Simulation summary

PBEsol predicts that CrCo4Rh2Pd in P-4m2, No. 115 (remark: doubtful) has an energy of formation of 0.05 eV/atom.
HSE06 gives Na4Ba2SrCaBi4 in C2/m an energy of formation of -0.82 eV/atom.
RPA@r2SCAN predicts that CaIrO3-type alumina in Cmcm, orthorhombic has an energy of formation of -3.12 eV/atom. As measured, Al2O3 (rhombohedral, R-3c) has a formation enthalpy of -1675.7 kJ/mol (298 K).
optPBE-vdW predicts that Co$_2$Mo$_4$Ta$_3$ in P$\bar{3}$m1, trigonal (remark: doubtful: it includes the strain energy of another functional's geometry) has an energy of formation of 0.14 eV/atom.
HSE06 predicts that CaSr3Pd in I4mm has an energy of formation of -0.32 eV/atom.
r2SCAN predicts that SrCu2S2 in P-3m1 has an energy of formation of -1.09 eV/atom.
rVV10 predicts that SSe$_3$Ti$_2$ in P2$_1$/m, monoclinic has an energy of formation of -1.04 eV/atom.
PBEsol gives CPbSiSn in Pmm2, orthorhombic an energy of formation of 0.64 eV/atom.
HSE06 predicts that HgMg$_4$O$_5$ in I4/mmm, tetragonal (remark: doubtful: it includes the strain energy of another functional's geometry) has an energy of formation of -2.16 eV/atom.
MACE-MPA-0+D3(BJ) (machine-learned potential) predicts that CrCs$_4$Se$_4$ in I$\bar{4}$2m, tetragonal has an energy of formation of -0.98 eV/atom.
r2SCAN gives Cl$_6$RbTa in C2/m, monoclinic an energy of formation of -1.80 eV/atom. Measurements on Cl6RbTa (phase not stated) find a formation enthalpy of -1363.9 kJ/mol (single crystal, 298 K).
PBEsol gives In2AlPAs2 in P3m1 an energy of formation of -0.26 eV/atom.
PET-OMat-S (machine-learned potential) predicts that Fe$_3$MnNi$_3$Pt in P$\bar{4}$m2, tetragonal has an energy of formation of -0.05 eV/atom.
MACE-MPA-0 (machine-learned potential) gives NbPd$_{12}$TiV$_2$ in I4/mmm, tetragonal an energy of formation of -0.38 eV/atom.
AM05 gives GeLi$_4$S$_6$Si in P1, triclinic an energy of formation of -1.03 eV/atom.
PBEsol predicts that AsInNi$_5$ in P4/mmm, tetragonal has an energy of formation of -0.18 eV/atom.